hydroxylated ZrO2(-111) in the monoclinic phase, with 4.5 bridging OH/nm², full inhibitor layer of pyridine (bound by pyridine → pyridine*), lateral cell area 1.33 nm², 3.8 molecules per square nanometre by r²SCAN+rVV10 (remark: this layer may not form) → mean surface-adsorbate N-Zr bond length 2.50 Å, average Bader charge on each molecule's largest adsorbed fragment 0.03 e, change in cell dipole moment relative to the uninhibited surface, positive with the positive end outward 1.62 e Å